Computed values

At the r²SCAN+SOC level, Cd3Zn2STe4 [Imm2] shows a calculated electronic band gap of 0.92 eV. At the r²SCAN-L level, 2H-AuAlO2 shows a formation energy from the elements of -2.04 eV per atom.